## Na2Hf2O5 (space group C2/m), under uniaxial strain of +0.75% in the [100] direction
HSE06+BSE results
Eb (lowest direct exciton): 0.708 eV
optical gap (lowest bright exciton): 4.343 eV
index of refraction at 589 nm (excitons included): 1.829